PBEsol on HSE06 geometries run on c-elemental silicon, Se-Ni pair (Se_{Si}–Ni_{i}), charge +1, spin 1/2, about Cs symmetry, nucleus: Se with 1 Ni at 2.43 Å and 4 Si at 2.46 to 2.68 Å, part of the defect, 2.49 Å from the atom with the most spin (remark: probably depends on the cell's size; the isotropic part lacks core polarization; in a test radical the isotropic part was over 25% off the all-electron value) finished: isotropic part of the ⁷⁷Se hyperfine interaction = 1398 MHz, ⁷⁷Se dipolar hyperfine constant T (A∥ = A_iso + 2T) = -4.48 MHz